Calculated properties

Mg5PdCu4 (space group P4/mmm), (110) surface, 8.8 Å thick layer by r2SCAN+SOC (remark: doubtful: it includes the strain energy of another functional's geometry) => surface energy 1.10 J/m²
AuGaSe2 (space group Pna2_1), (010) surface, 8.5 Å thick layer by SevenNet-0+D3(BJ) (machine-learned potential) => surface energy 0.31 J/m²
γ-CuI, (110) surface, 12.6 Å thick layer by r2SCAN => surface energy 0.14 J/m²
ScHfAg4 (space group P4/mmm), (101) surface, 13.0 Å thick layer by HSE06 (remark: doubtful: it includes the strain energy of another functional's geometry) => surface energy 1.73 J/m²